First-principles data

Compound  Symmetry  Method  Result
LuY<sub>2</sub>Pt  Pna2<sub>1</sub>  r2SCAN  density 8.39 g/cm³; energy above competing phases 24 meV/atom; cohesive energy 5.32 eV/atom; states at Fermi level 1.00 per eV per atom
InOCl  P4/nmm  r2SCAN+rVV10  volume 22.9 Å³ per atom
YBiSnTe<sub>4</sub>  P2<sub>1</sub>/m  r2SCAN+rVV10  formation energy -0.74 eV per atom
MoS<sub>2</sub> grown at 1100 °C with anion share 0.9, incorporating 20% WS<sub>2</sub> and 10^20.26 niobium atoms per cm³  -  HSE06 with PBEsol spin-orbit shift  acceptor level 0.169 eV